DFT results

Formula; Case; Method; Remark; ΔrE for separately adsorbed species [eV]
the reaction Cu(hfac)2* + O* → Cu(CF3C(O)CC(CF3)O)(hfac)* + OH* on Cu(111); hfac: hexafluoroacetylacetonate; r2SCAN+rVV10//rev-vdW-DF2; this method puts whole depositions too far uphill; -0.43